Computed values

When wurtzite AlN with 33.3% Gd on the cation sublattice ((0001) layer under equibiaxial strain of -3%, one Al₃₂Gd₁₆N₄₈ special quasi-random cell, domain-wall-free polarity inversion through the h-BN-like layered structure) is calculated with r2SCAN+rVV10, the spontaneous polarization (half the charge switched along c) is 124.4 μC/cm², the mean travel of the anions relative to the cations is 1.327 Å and the effective charge of an anion over its travel is -2.88 e. We ran RPBE on rescaled rev-vdW-DF2 geometries on subsurface interstitial O under the Ir(111) surface (1.7 O atoms/nm², most stable site 2.15 to 4.3 Å deep) (remark: the same calculation in rev-vdW-DF2 missed its lab check on pure metals) and found that its absorption energy (O taken from gaseous H2O minus H2, negative if exothermic) is 4.91 eV and its energy relative to O on the surface is 4.10 eV. We ran DFT-HSE06 on Cd substitutional at the W site of freestanding single-layer 2H-WSe₂ (remark: such values missed their lab check) and found that its transition level above valence band (+1/0) is 0.18 eV, its transition level below conduction band (+1/0) is 1.89 eV, its transition level relative to the vacuum level (+1/0) is -5.29 eV, its transition level above valence band (0/-1) is 1.02 eV, its transition level below conduction band (0/-1) is 1.06 eV and its transition level relative to the vacuum level (0/-1) is -4.46 eV. When the fcc Al(111)/TiN(001)/fcc Al(111) junction with 4 atomic layers of rock-salt TiN (bottom → top, 12:10:12 in-plane cells, strain ε_max = 3.7%, 0° between close-packed rows, aligned leads) is calculated with r2SCAN + Landauer transport (remark: this method missed its lab check on sharp joins of pure metals; an idealized interface), the specific resistance is 1.80 fΩ m², the mean electron reflection probability is 71.0 % and the Landauer conductance per area is 0.3933 ×10¹⁵ S/m². When the reaction SiHCl3(g) → SiHCl2* + Cl* (dissociative adsorption) at two neighbouring rebonded atoms at a step's foot (bare Ge and bare Ge) on Si(001)-(2×1) with SB steps having rebonded edges and H passivation away from the reaction site (lateral cell area of 4.73 nm²) is calculated with r2SCAN+rVV10, the zero-point correction to the activation barrier (from the adsorbed state) is -0.02 eV, the zero-point correction to the transition-state energy (relative to the separated reactants) is -0.02 eV, the zero-point correction to the adsorption energy before reaction is 0.01 eV and the zero-point correction to the reaction energy (from the separated reactants to the product) is 0.01 eV. We ran rev-vdW-DF2//r2SCAN+rVV10 on RuO4 adsorbed on amorphous HfO2 with 6.7 OH per nm² (1.19 nm² cell) (remark: not checked against measurements; a structure isn't fully relaxed; one patch of a glass that a learned potential made) and found that its molecular adsorption energy (negative if bound) is -0.65 eV. We ran rev-vdW-DF2 on solid Ti2(C4H10Se2)Cl8 (C4H10Se2 has SMILES CC[Se][Se]CC) (molecular crystal, P3121, Z = 3 (primitive cell)) and found that its mean Ti-Cl bond length is 2.327 Å, its mean Ti-Se bond length is 2.819 Å, its shortest intermolecular Cl-Cl contact is 3.28 Å, its shortest intermolecular Se-Cl contact is 3.40 Å and its shortest intermolecular Cl-H contact is 2.82 Å. When perovskite-type SrTiO₃ with 2 Sc on the Ti sublattice and 1 vacancy on the O sublattice per 4 formula units (stress-free monoclinic Cm phase, most stable ordering found, pseudocubic frame with a ≤ b ≤ c) is calculated with PBEsol on r2SCAN+rVV10 geometries (remark: not checked against measurements), the mean Born effective charge of Ti along a is 5.30 e, the mean Born effective charge of Ti along b is 5.87 e, the mean Born effective charge of Ti along c is 4.69 e, the mean Born effective charge of O along a is -2.72 e, the mean Born effective charge of O along b is -2.70 e and the mean Born effective charge of O along c is -2.51 e. When a Ga atom (bonded to 6 O; 2.55 Å from the defect) at an O vacancy holding two H (charge +2; as one H on metal and a hydroxyl; the missing O was bonded to 1 In and 2 Ga; nearest metals Ga at 1.6 Å, Ga at 2.0 Å, In at 2.6 Å, Ga at 3.2 Å and Ga at 3.3 Å) in amorphous In-Ga-Zn oxide (In:Ga:Zn = 1:4:1) is calculated with DFT-r2SCAN (remark: not checked against measurements; a learned potential made the glass; without the cell's charged background, about 0.2 eV higher per unit of positive charge; with the core hole its sign may differ), the initial-state Ga 1s binding-energy shift (relative to its element's mean in the defect-free film) is -0.02 eV and the initial-state Ga 1s binding-energy shift (relative to the same atom without the defect) is 0.20 eV. We ran r2SCAN + transition-state theory with a kT/h prefactor on a regular Si-O bond near the interface of HfO2/SiO2 on Si(001) (1.7 Å into the amorphous SiO2 from interface 1, the upper (001) face of Si against SiO2, total charge 0, reaction: among the atoms of Si-O + H2, a step that breaks Hf-H and H-H and forms O-H and Si-H) (remark: one path at one site in one model; a more direct path may be much lower; not checked against measurements) and found that its log10 of the zero-point-corrected forward rate per second (at 125 °C) is -25.3, its log10 of the zero-point-corrected forward rate per second (at 400 °C) is -9.4, its log10 of the zero-point-corrected reverse rate per second (at 125 °C) is 2.4 and its log10 of the zero-point-corrected reverse rate per second (at 400 °C) is 6.9. We ran a mean-field microkinetic model on optB88-vdW//rev-vdW-DF2 (worse than guessing on published processes) on AB-type Ru-on-Ru(101̄5) thermal ALD (A = Ru(acac)3, B = H₂O) (doses: 10 Pa for 2 s then 100 Pa for 10 s, with 5 s purges, acac: acetylacetonate) (remark: this model missed its lab check; every site acts as a step edge in the model; the precursor already loosens a ligand as it lands; the model has no sink for the precursor's carbon, so any that stays limits growth; no sign that the precursor is stable) and found that its highest temperature of the ALD window (scanned from 50 to 400 °C) is 400 °C. We ran ωB97X-D3(BJ) on the gas-phase oxidative addition Ir(C2H4)Cp + Si2H6 → Ir(C2H4)(SiH3)2Cp and found that its Hirshfeld charge on the Ir in the product is 0.09 e.